Computed values

formula  space group  theory  plasma frequency ω<sub>p</sub> [eV]  r.m.s. Fermi speed [×10⁵ m/s]  ρλ [×10⁻¹⁶ Ω m²]  minimum plasma frequency [eV]  largest principal plasma frequency [eV]  resistivity–mean free path product along the best axis [×10⁻¹⁶ Ω m²]
orthorhombic Ni<sub>13</sub>Tb<sub>4</sub>C<sub>4</sub>  Cmmm, No. 65  r²SCAN  2.06  2.02  26.2  1.84  2.18  24.3